crystal; functional; remark; log10 k at 100 °C (high-pressure limit, k in cm³ molecule⁻¹ s⁻¹); log10 k at 200 °C (high-pressure limit, k in cm³ molecule⁻¹ s⁻¹); log10 k at 300 °C (high-pressure limit, k in cm³ molecule⁻¹ s⁻¹); log10 k at 400 °C (high-pressure limit, k in cm³ molecule⁻¹ s⁻¹)
gas-phase ligand exchange Mo((CH3)3CN)2(N(CH3)2)2 + SiH2Cl2 → Mo((CH3)3CN)2(N(CH3)2)Cl + SiH2ClN(CH3)2; transition-state theory with Eckart tunneling on r²SCAN-D4//ωB97X-D3(BJ); "not checked against measurements; overstated, as the saddle lies below the reactants"; -19.2; -18.9; -18.6; -18.4
reaction of Hf(CH3O)2Cl2 with CH3OH to form Hf(CH3O)3Cl and HCl in the gas phase; transition-state theory with Eckart tunneling on CCSD(T)//ωB97X-D3(BJ); "the same calculation in ωB97M-V missed its lab check on rates; its basis overbinds saddles with such heavy atoms, so the barrier is probably too low"; -16.0; -15.7; -15.5; -15.3
the gas-phase ligand exchange CoCl2 + SiH2I2 → CoClI + SiH2ClI; transition-state theory with Eckart tunneling on PBE0-D3(BJ)//ωB97X-D3(BJ); not checked against measurements; -14.8; -14.7; -14.5; -14.4
the gas-phase protolysis GeH(OCH3)3 + CH3OH → Ge(OCH3)4 + H2; transition-state theory with Eckart tunneling on ωB97M-V//ωB97X-D3(BJ); this method missed its lab check on rates; -33.4; -29.6; -27.1; -25.2